Simulation summary

Ru(CO) adsorbed on Ru(0001) already carrying 9.8 O adatoms per square nanometre, 1.02 nm² surface supercell; RPBE//rev-vdW-DF2 (remark: the same calculation in rev-vdW-DF2 missed its lab check on clean surfaces); formation energy (against Ru(s), CH4(g), H2O(g) and H2(g)): 3.39 eV; change in adsorption energy from the clean surface (positive if weaker): 0.87 eV
Mo(110) with adsorbed CHCO; rev-vdW-DF2 (remark: this method missed its lab check); formation energy (against CH4(g), H2O(g) and H2(g)): 1.17 eV
oxygen interstitial (O_i) in low-density amorphous InGaZnO4, density 5.24 g/cc, at a site where it rests at charge 0 as a peroxide ion, with O bonded to Ga at 1.99 Å, In at 2.21 Å, and O bonded to Zn at 2.07 Å, In at 2.25 Å, Zn at 2.29 Å, Fermi level at the conduction band minimum, against ½O2; r2SCAN (remark: a learned potential made the glass; not checked against measurements, and a related check on crystals missed; one site in one model; includes a lasting rearrangement of the glass); formation energy (charge -2): -1.29 eV
Rh(111) with adsorbed CH3C(C)NH; optB88-vdW//rev-vdW-DF2 (remark: the same calculation in rev-vdW-DF2 missed its lab check); formation energy (against CH4(g), NH3(g) and H2(g)): 2.70 eV